DFT results

At the r2SCAN level, the (211) surface of V3Fe4Ga in Im-3m shows a surface energy per unit area of 2.3 J m-2.
According to r2SCAN, the (10-12) surface of NiZnP2 in P-3m1 (treated as non-magnetic) has a surface energy per unit area of 0.6 J m-2.
According to r²SCAN+rVV10, LaNbSe4 in P-1 has a V/N of 26 Å³ per atom.
At the r²SCAN+rVV10 level, PtIrBr7 in R-3 shows a calculated minimum direct band gap of 0.97 eV.
At the r2SCAN level, Zr4V3CrAs4 in P2_1/m shows a ρ of 7.18 g/cc, an energy relative to competing phases of 33 meV atom⁻¹, an E_coh per atom of 5.24 eV atom⁻¹ and an electronic DOS g(EF) of 0.34 per eV per atom.
According to r2SCAN, Sr4O2(SO4)S in P1 has a formation energy per atom of -2.5 eV atom⁻¹.
At the PBEsol level, TaCr2AlC2 in P63/mmc shows a compression modulus of 211 GPa.
According to r²SCAN+U, copper metagermanate in Pbcm has a largest local moment of 0.71 μB, a magnetisation μ0M of 0.00 T and an energy advantage of parallel spin alignment over the best alternative arrangement of -0.7 meV per magnetic atom.
According to r²SCAN+U, Na4Fe2Mo3O14 in R3m has a formation energy per atom of -2.0 eV atom⁻¹.
According to r²SCAN+rVV10, Hg2GeBi4 in Pm has a formation energy per atom of 0.0 eV atom⁻¹.
At the r2SCAN level, TbMnO3 in Pnma shows a shear modulus G of 81 GPa and a Young's modulus of elasticity of 209 GPa.
According to r2SCAN, Ag2HfGeO5 in Pnma has a ρ of 7.63 g/cc, an energy relative to competing phases of 105 meV atom⁻¹ and an E_coh per atom of 5.18 eV atom⁻¹.
At the r2SCAN level, PtHfIrO6 in Pmn2_1 shows a net spin moment of 0.0 μB per atom.
At the r²SCAN+U level, Na2FeOsO6 in P2_1/c shows a compression modulus of 129 GPa.
According to r2SCAN, the (011) surface of As4Te4 in P21/c has a surface energy per unit area of 0.1 J m-2.
At the derived from r²SCAN and from the RPA on formation and cohesion (on r²SCAN's orbitals) level, CaPtAl2 in Cmcm shows an absolute difference between the RPA and DFT formation energies of 0.07 eV atom⁻¹.